First-principles data

TASK run on a W vacancy near the interface of amorphous HfO2 on monolayer WS2, 3.1 Å into the monolayer WS2 from interface 2, at a site bonded to 6 S (remark: one site in one model; one charge is only metastable; the carrier is trapped on other atoms nearby; not converged with the cell's size; the same calculation in HSE06 missed its lab check) finished: (-3/-4) charge transition level above the VBM of monolayer WS₂ = 2.51 eV